## Pb2Lu2ZnW2O12 in R-3
PBEsol results
direction-averaged hole mass mh (harmonic mean): 0.966 mₑ

## Pt4Ag3Sn in I4/mmm, +2.4% biaxial strain in the (110) plane
r²SCAN+rVV10 results
optical reflectance for 589 nm light: 58.66 %
index of refraction n for 589 nm light: 2.589
extinction coefficient κ (λ = 589 nm): 3.489
index of refraction n for 193 nm light: 1.469
extinction coefficient κ (λ = 193 nm): 1.675